First-principles data

compound  case  method  remark  result
Ga2O3 in the amorphous state  Ga atom (bonded to 4 O; 3.96 Å from the defect) at an O vacancy (charge 0; the missing O was bonded to 3 Ga; nearest metals Ga at 1.6 Å, Ga at 1.6 Å, Ga at 2.7 Å, Ga at 3.1 Å and Ga at 3.6 Å)  DFT-r2SCAN  such values missed their lab check; a learned potential made the glass  quadrupole coupling C_Q of ⁷¹Ga -24.6 MHz; field-gradient asymmetry η 0.76
a-In–Ga–Zn–O with cation ratio In:Ga:Zn = 1:3:6  Ga atom (bonded to 4 O; 3.77 Å from the defect) at an O vacancy holding two H (charge 0; as two H on metals; the missing O was bonded to 4 Zn; nearest metals Zn at 1.8 Å, Zn at 2.1 Å, Zn at 2.4 Å, Zn at 2.8 Å and Ga at 3.4 Å)  LAK on r²SCAN geometries  such values missed their lab check; a learned potential made the glass  quadrupole coupling C_Q of ⁷¹Ga 15.8 MHz
amorphous In-Ga-Zn oxide (In:Ga:Zn = 2:3:1)  Ga atom (bonded to 4 O; 3.50 Å from the defect) at an O vacancy holding one H (charge +1; as H on metal; the missing O was bonded to 1 In and 2 Ga; nearest metals Ga at 1.6 Å, In at 2.5 Å, Ga at 2.8 Å, Ga at 2.8 Å and In at 3.2 Å)  DFT-r2SCAN  such values missed their lab check; a learned potential made the glass; includes a lasting rearrangement of the glass; the sign means little, as η is near 1  quadrupole coupling C_Q of ⁷¹Ga 8.5 MHz; field-gradient asymmetry η 0.95
a-In–Ga–Zn–O with cation ratio In:Ga:Zn = 3:2:1  Ga atom (neighbours O at 1.85, 1.89, 1.97 and 2.18 Å; H at 1.67 Å; nearest metal In at 3.05 Å; 1.67 Å from the defect) at an O vacancy holding one H (charge +1; as H on metal; the missing O was bonded to 1 In, 1 Ga and 1 Zn; nearest metals Ga at 1.7 Å, In at 2.0 Å, Zn at 3.2 Å, Ga at 3.2 Å and In at 3.7 Å)  HSE06 on r²SCAN geometries  such values missed their lab check; a learned potential made the glass; includes a lasting rearrangement of the glass  quadrupole coupling C_Q of ⁷¹Ga 13.3 MHz; field-gradient asymmetry η 0.70
a-In–Ga–Zn–O with cation ratio In:Ga:Zn = 1:4:1  Ga atom (with a share of the trapped electrons; neighbours O at 1.93, 1.94 and 1.94 Å; nearest metal Ga at 2.42 Å; 5.1 Å from the defect) at an O vacancy holding one H (charge -1; as H on metal; the missing O was bonded to 2 Ga; nearest metals Ga at 1.9 Å, Ga at 2.3 Å, Zn at 2.6 Å, Ga at 2.9 Å and Zn at 3.0 Å)  HSE06 on r²SCAN geometries  such values missed their lab check; a learned potential made the glass; metals trap two of the electrons, and in HSE06 such forms are almost never as stable as charge +1; the sign means little, as η is near 1  quadrupole coupling C_Q of ⁷¹Ga -31.9 MHz; field-gradient asymmetry η 0.96
Ga-Zn-O in the amorphous phase (Ga:Zn at. ratio 5:1)  Ga atom (bonded to 4 O; 3.24 Å from the defect) at an O vacancy (charge 0; the missing O was bonded to 1 Ga and 2 Zn; nearest metals Ga at 1.5 Å, Zn at 1.6 Å, Zn at 2.5 Å, Ga at 3.2 Å and Ga at 3.5 Å)  HSE06 on r²SCAN geometries  such values missed their lab check; a learned potential made the glass; the sign means little, as η is near 1  quadrupole coupling C_Q of ⁷¹Ga -20.8 MHz
In-Ga-O in the amorphous phase (In:Ga at. ratio 1:2)  Ga atom (bonded to 4 O; 3.28 Å from the defect) at an O vacancy (charge 0; the missing O was bonded to 2 In and 1 Ga; nearest metals In at 1.6 Å, Ga at 1.8 Å, In at 2.7 Å, Ga at 3.0 Å and Ga at 3.3 Å)  HSE06 on r²SCAN geometries  such values missed their lab check; a learned potential made the glass; the sign means little, as η is near 1  quadrupole coupling C_Q of ⁷¹Ga -15.8 MHz
Ga-Zn-O in the amorphous phase (Ga:Zn at. ratio 2:1)  Ga atom (bonded to 4 O; 3.59 Å from the defect) at an O vacancy with one H 2.8 Å away (charge -1; as H on metal; the missing O was bonded to 2 Ga and 1 Zn; the metals nearest to the vacant site are Ga at 1.5 Å, Ga at 1.5 Å, Zn at 2.6 Å, Ga at 3.5 Å and Zn at 3.5 Å)  HSE06 on r²SCAN geometries  such values missed their lab check; a learned potential made the glass; metals trap two of the electrons  quadrupole coupling C_Q of ⁷¹Ga -31.3 MHz
In-Ga-O in the amorphous phase (In:Ga at. ratio 1:5)  Ga atom (bonded to 4 O; to 5 O without the defect; 2.47 Å from the defect) at an O vacancy holding one H (charge +1; as H on metal; the missing O was bonded to 4 Ga; nearest metals Ga at 1.9 Å, Ga at 2.1 Å, Ga at 2.5 Å, Ga at 2.7 Å and Ga at 3.0 Å)  HSE06 on r²SCAN geometries  such values missed their lab check; a learned potential made the glass; the structure isn't a minimum in HSE06; includes a lasting rearrangement of the glass  quadrupole coupling C_Q of ⁷¹Ga 11.9 MHz
In-Ga-O in the amorphous phase (In:Ga at. ratio 1:1)  Ga atom (bonded to 4 O; 2.92 Å from the defect) at an O vacancy with one H 3.2 Å away (charge -1; as H on metal; the missing O was bonded to 1 In and 2 Ga; the metals nearest to the vacant site are In at 1.7 Å, Ga at 1.7 Å, Ga at 2.2 Å, Ga at 2.6 Å and Ga at 3.5 Å)  HSE06 on r²SCAN geometries  such values missed their lab check; a learned potential made the glass; metals trap two of the electrons, and in HSE06 such forms are almost never as stable as charge +1; includes a lasting rearrangement of the glass  quadrupole coupling C_Q of ⁷¹Ga 10.0 MHz
In-Ga-O in the amorphous phase (In:Ga at. ratio 3:1)  Ga atom (bonded to 4 O at 1.82 to 1.90 Å), quenched sample no. 5, free of defects  HSE06 on r²SCAN geometries  such values missed their lab check; a learned potential made the glass  quadrupole coupling C_Q of ⁷¹Ga -10.4 MHz
Ga-Zn-O in the amorphous phase (Ga:Zn at. ratio 1:1)  Ga atom (bonded to 4 O; 3.83 Å from the defect) at interstitial H (charge -1; as H on metal; nearest metals Zn at 1.7 Å, Zn at 1.8 Å, Zn at 2.3 Å, Zn at 2.4 Å and Zn at 2.7 Å)  HSE06 on r²SCAN geometries  such values missed their lab check; a learned potential made the glass; usually not the lowest form at this charge; includes a lasting rearrangement of the glass  quadrupole coupling C_Q of ⁷¹Ga -20.1 MHz